{"compound": "pristine ruthenium (0001) substrate", "system": "surface Ru atom (bonded to 9 Ru, and to Ta of the adsorbate; level with the adsorbate-free surface's top heavy atom) beside intact adsorbed TaF5, coverage 0.99 per nm²", "method": "r2SCAN+rVV10", "Ru-Ru bond length (min) [angstrom]": 2.57, "length of the longest ruthenium–ruthenium bond [angstrom]": 2.78, "interatomic distance of the Ru-Ta bond (substrate to adsorbate) [angstrom]": 2.69}
{"compound": "polar orthorhombic (Pca21) ZrO2 with Y on 6.25% of the cation sites and compensating vacancies on 1.56% of the O sites", "system": "(001) film at +1% biaxial strain, one quasi-random Zr30Y2O63 cell, single domain, axis 1 the long one and 3 along the polarization as counted from fluorite", "method": "DFT (PBEsol)", "remark": "not checked against measurements", "second-order elastic constant C11 [GPa]": 304, "second-order elastic constant C22 [GPa]": 352, "second-order elastic constant C33 [GPa]": 342, "second-order elastic constant C23 [GPa]": 115, "second-order elastic constant C13 [GPa]": 97, "second-order elastic constant C12 [GPa]": 114}
{"compound": "reaction Pt(acac)2(g) + 3 SiH2I2(g) → PtSi(s) + 2 CH3C(O)CHCCH2(g) + 2 SiI2(g) + H2(g) + 2 H2O(g) + 2 HI(g)", "system": "acac: acetylacetonate", "method": "CCSD(T) with measured sublimation enthalpies and rev-vdW-DF2's formation energy of the solid", "ΔH_298K for the reaction [eV]": 4.24}
{"compound": "hydrolytic Si–N scission mediated by aqueous HF in a SiF₃-NHSiH₃ cluster representing silicon nitride", "system": "3 further explicit waters, etchant at 1 mol/L, associative path", "method": "ωB97M-V/C-PCM//B3LYP-D4", "remark": "this method missed its lab check; the change with temperature is unreliable; another path, with a much lower barrier, may be taken instead; rough, as its top isn't a saddle; ωB97M-V's Si-N barriers are far below those from measured etch rates", "log10 of the Eyring rate constant per bond (s⁻¹) at 80 °C and 1 M etchant": 6.1}
{"compound": "the reaction CH3CH2CH2CH3* → CH3CH2CH2CH2* + H* on Al/Sc-terminated Al3Sc(111)", "method": "rev-vdW-DF2", "breaking C-H bond distance at the TS [angstrom]": 1.63, "imaginary frequency of the transition state (magnitude, rigid slab) [cm^-1]": 1042, "net Bader charge of the adsorbate at the transition state [e]": -0.87, "ZPE difference between transition state and initial state [eV]": -0.20}
{"compound": "gas-phase reaction SnMe3(nBu) → SnMe3 + nBu", "method": "a collision-limit estimate on CCSD(T)//PBE0-D3(BJ)", "remark": "not checked against measurements", "log10(k∞,max/s⁻¹) at 200 °C": -11.5, "log10(k∞,max/s⁻¹) at 300 °C": -6.0, "log10(k∞,max/s⁻¹) at 400 °C": -2.1}
{"compound": "Si₄O₅N₂ in non-crystalline form", "system": "one H2O molecule, at one cell's bottleneck, in a ring of 6 Si, 3 N and 3 O atoms, centred 1.77 Å from the nearest atom of the undisturbed glass, closest contact H to N 1.87 Å, at the transition state", "method": "r2SCAN+rVV10", "remark": "a learned potential made the glass; for the intact gas, which may also react with the glass", "maximum guest harmonic frequency in the frozen-host approximation [cm^-1]": 3730, "guest harm. vib. freq. (2nd highest, glass fixed) [cm^-1]": 3640, "ω_harm of the guest (3rd highest mode, fixed host) [cm^-1]": 1610, "harmonic vibrational frequency of the guest's 4th highest mode with the glass atoms frozen [cm^-1]": 650, "harmonic vibrational frequency of the guest's 5th highest mode with the glass atoms frozen [cm^-1]": 610, "harmonic vibrational frequency of the guest's 6th highest mode with the glass atoms frozen [cm^-1]": 450}
{"compound": "gaseous CH3CH(CH3)OH", "system": "10 Pa in 100 Pa of N2", "method": "unimolecular rate theory on CCSD(T)//PBE0-D3(BJ)", "remark": "the same calculation in ωB97M-V missed its lab check on main-group rates", "decadic logarithm of the overall unimolecular decomposition rate by single-step reactions, in s⁻¹, at 100 °C": -25.1, "decadic logarithm of the overall unimolecular decomposition rate by single-step reactions, in s⁻¹, at 200 °C": -16.9, "decadic logarithm of the overall unimolecular decomposition rate by single-step reactions, in s⁻¹, at 300 °C": -11.6, "decadic logarithm of the overall unimolecular decomposition rate by single-step reactions, in s⁻¹, at 400 °C": -7.8, "decomposition temperature at a total one-step unimolecular rate of 0.01 s⁻¹ [°C]": 615}